Simulation summary

| compound | symmetry | functional | result |
|---|---|---|---|
| orthorhombic Al3Mg | Fmmm | r²SCAN+rVV10+SOC | DOS within ~0.4 eV of EF 0.361 states/eV per atom |
| tetragonal Ag3Al4Au | I4mm | DFT-PBEsol | DOS within ~0.4 eV of EF 0.254 states/eV per atom; highest zone-center phonon frequency of the computed cell 311.2 cm⁻¹ |